Calculated properties

Task: estimate the r²SCAN result for AlTa2HfC4 in Pmmm.
Answer: energy of formation -0.61 eV/atom

Q: What does GGA-PBEsol give for TaB3 in C2/m?
A: The energy of formation is -0.45 eV/atom.

Q: What does OFR2 give for Mo3Ti in Fm-3m?
A: The energy of formation is -0.11 eV/atom.

Q: What does TM give for Au4RhSc in C2/m?
A: The energy of formation is -0.36 eV/atom.

Task: estimate the GGA-PBEsol result for Ga2Pt4Ca3Sr in C2.
Answer: energy of formation -0.89 eV/atom

Task: estimate the GGA-PBEsol result for SnCuPdPt in I-4m2.
Answer: energy of formation -0.40 eV/atom

Q: What does GGA-PBEsol give for ordered Zn0.25Cd0.75Se in P-43m?
A: The energy of formation is -0.58 eV/atom.

Task: estimate the PET-MAD-S 1.6 (machine-learned potential) result for GaZnTiHf in I-4m2.
Answer: energy of formation -0.36 eV/atom

Q: What does RPA@r²SCAN give for AlTaC2 in P4/mmm (remark: doubtful: it includes the strain energy of another functional's geometry)?
A: The energy of formation is -0.21 eV/atom.

Task: estimate the rVV10 result for VTeCl in C2/m.
Answer: energy of formation -0.76 eV/atom

Q: What does LDA give for PdPtMg2 in P4/mmm?
A: The energy of formation is -0.81 eV/atom.

Q: What does vdW-DF2 give for VNbO5 in Pnma (remark: doubtful: it includes the strain energy of another functional's geometry)?
A: The energy of formation is -2.88 eV/atom.

Q: What does OFR2 give for HfMnPtRh in F-43m?
A: The energy of formation is -0.70 eV/atom.

Task: estimate the PET-OMat-S (machine-learned potential) result for CaRu2SiP in I4mm.
Answer: energy of formation -0.84 eV/atom

Task: estimate the r²SCAN result for Sb2CrO2Te3 in I4/mmm.
Answer: energy of formation -0.51 eV/atom

Q: What does r²SCAN+SOC give for Ta4Ge3P in C2?
A: The energy of formation is -0.27 eV/atom.

Task: estimate the GAM result for Cu6BSn2 in Fm-3m.
Answer: energy of formation 0.17 eV/atom

Task: estimate the optB88-vdW result for In3Ga3Sb5P in Cm (remark: doubtful: it includes the strain energy of another functional's geometry).
Answer: energy of formation -0.09 eV/atom

Task: estimate the SCAN+rVV10 result for NiMoTi2 in P4/mmm.
Answer: energy of formation -0.30 eV/atom

Q: What does r²SCAN give for Sn4Cs4BrCl11 in Pm?
A: The energy of formation is -1.63 eV/atom.

Task: estimate the LDA result for ZrAg2Cs2S4 in C222 (remark: doubtful: it includes the strain energy of another functional's geometry).
Answer: energy of formation -1.14 eV/atom

Task: estimate the PBEsol+D3(BJ) result for GaIn5P5Sb in Pmm2 (remark: doubtful: it includes the strain energy of another functional's geometry).
Answer: energy of formation -0.11 eV/atom

Q: What does SevenNet-0 (machine-learned potential) give for GaAl3P2As2 in R3m?
A: The energy of formation is -0.52 eV/atom.

Q: What does PET-MAD-S 1.6 (machine-learned potential) give for SnPb5Te6 in P-3m1?
A: The energy of formation is -0.49 eV/atom.

Q: What does r²SCAN give for BaLi2P2 in I4/mmm?
A: The energy of formation is -1.00 eV/atom.

Q: What does r²SCAN+rVV10 give for Sb2S2Te in R3m?
A: The energy of formation is -0.26 eV/atom.

Q: What does GGA-PBEsol give for Ga5CuHf in P4/mmm?
A: The energy of formation is -0.23 eV/atom.

Q: What does PET-MAD-S 1.6 (machine-learned potential) give for NaScS2 in R3m?
A: The energy of formation is -2.02 eV/atom.

Task: estimate the r²SCAN result for K3Cs5S2Se2 in Cm.
Answer: energy of formation -1.24 eV/atom

Task: estimate the GGA-PBEsol result for scheelite-type barium tungstate (started as C2/c).
Answer: energy of formation -2.70 eV/atom
When it is measured, the formation enthalpy is -407.7 kcal/mol (298 K).

Q: What does r²SCAN give for H2As2ZrO6 in P-3m1 (remark: doubtful: it includes the strain energy of another functional's geometry)?
A: The energy of formation is -1.69 eV/atom.

Task: estimate the LAK result for SnRuLu in P4/nmm.
Answer: energy of formation -0.54 eV/atom